First-principles data

PET-OMat-S (machine-learned potential) predicts that the (11-20) facet of hexagonal CsLuTe2 [P6_3/mmc, no. 194] (4.4 Å film) has a γ_surf of 0.19 J/m^2.